formula & space group & functional & m_h* (harmonic average over directions) [m_0] \\
\hline
Mg2Zn3S4Se & Imm2 & LDA & 0.478 \\
LiTaPtZn & F-43m & LAK & 0.396 \\